Simulation summary

With r2SCAN+rVV10, we obtain for SiF4 [#217] an E_form of -3.40 eV/atom.
With r²SCAN, we obtain for Y2Rh3Si [#166] an E_form of -1.00 eV/atom.
With r2SCAN+rVV10, we obtain for C24H30Cl2N2O6 [#2] an E_form of -0.32 eV/atom.
Calculations on SmOs2B2 [Fddd] with r²SCAN yield an E_form of -0.53 eV/atom.